{"formula": "W-doped Σ5 (310)[001] symmetric tilt grain boundary in bcc Mo", "case": "replacing Mo, 1.27 solute atoms per nm²", "xc": "DFT (r2SCAN)", "remark": "the solute's site lies off the boundary plane", "nearest-neighbor W-Mo distance (shortest) [Å]": 2.64, "Bader partial charge on the W solute [e]": -0.16, "Δδn (normal expansion, relative to clean GB) [Å]": 0.00}